DFT results

Li₃CaRu₂Ga₆ (#160) / r²SCAN / density of states within about 0.4 eV of the Fermi level 0.398 states/eV per atom / highest zone-centre vibration of the computed cell 403.2 cm⁻¹ / energy of mixing from Ca2RuGa3 and Li2RuGa3 in the R-3m structure 4.803 meV/atom